wurtzite AlN in P6<sub>3</sub>mc, no. 186, yttrium–nitrogen defect pair (Y<sub>Al</sub>–N<sub>i</sub>), charge -1, Cs symmetry by PBEsol at r2SCAN's lattice → bond length N-N (at the defect) 1.480 Å
β-Si<sub>3</sub>N<sub>4</sub> (0001) surface without adsorbates, N atom (bonded to N of the surface) of reacted NF3 (split into N (on N) and 3 × F (on Si)), coverage 0.67 per nm² by r2SCAN+rVV10 (remark: the surface is metastable, as it has a lower form; other products may be lower) → bond length N-N (to the surface) 1.10 Å, height above the adsorbate-free surface's top heavy atom 1.0 Å
wurtzite GaN in P6<sub>3</sub>mc, no. 186, boron–nitrogen defect pair (B<sub>Ga</sub>–N<sub>i</sub>), charge +1, Cs symmetry by RPBE at r2SCAN's lattice → bond length N-N (at the defect) 1.277 Å, mean distance from B to 4 N neighbours (for the defect's B) 1.612 Å